Calculated properties

the reaction Mo(C6H6)2* → Mo(cyclo[CCHCHCHCHCH])(C6H6)* + H* on Mo(110) precovered with 11.4 H per nm² (1.75 nm² cell) was studied in harmonic transition-state theory on optB88-vdW//rev-vdW-DF2 (remark: the same calculation in rev-vdW-DF2 missed its lab check on clean surfaces' barriers; the barrier may be too high, as the path starts above the reactants' lowest state; may be too fast, as any rise to the separated fragments isn't counted), where its log10 of the forward rate constant in s⁻¹ (200 °C) equals 6.2, its log10 of the forward rate constant in s⁻¹ (300 °C) equals 7.3 and its log10 of the forward rate constant in s⁻¹ (400 °C) equals 8.1. Within harmonic transition-state theory on optB88-vdW//rev-vdW-DF2, the surface reaction SiCl2OC(CH3)(CHC(CH3)(O))(ads) → SiClOC(CH3)(CHC(CH3)(O))(ads) + Cl(ads) on PtSi(011) with Si termination (b < a < c setting) (remark: the same calculation in rev-vdW-DF2 missed its lab check on barriers; the barrier may be far too high, as the path may not begin at the reactant's lowest pose) is found to have a log10 of the forward rate constant in s⁻¹ (200 °C) of 7.7, a log10 of the forward rate constant in s⁻¹ (300 °C) of 8.6, a log10 of the forward rate constant in s⁻¹ (400 °C) of 9.2 and a log10 of the backward rate constant in s⁻¹ (300 °C, per site at unit coverages) of 6.0. the reaction CH2C(O)CHCCH* → CH2C(O)CHCC* + H* on Sc/Si-terminated ScSi(010) (axes c < a < b) was studied in harmonic transition-state theory on rev-vdW-DF2 (remark: this method missed its lab check on barriers), where its log10 of the forward rate constant in s⁻¹ (200 °C) equals 3.4, its log10 of the forward rate constant in s⁻¹ (300 °C) equals 5.2, its log10 of the forward rate constant in s⁻¹ (400 °C) equals 6.5 and its log10 of the backward rate constant in s⁻¹ (300 °C, per site at unit coverages) equals 6.0. Within harmonic transition-state theory on RPBE//rev-vdW-DF2, the SiH2N(CH3)2* → N(CH3)2* + SiH2* step on the Ni-terminated (100) facet of δ-Ni2Si, indexed with b < a < c is found to have a log10 of the forward rate constant in s⁻¹ (200 °C) of -3.2, a log10 of the forward rate constant in s⁻¹ (300 °C) of -0.5, a log10 of the forward rate constant in s⁻¹ (400 °C) of 1.5 and a log10 of the backward rate constant in s⁻¹ (300 °C, per site at unit coverages) of 6.8.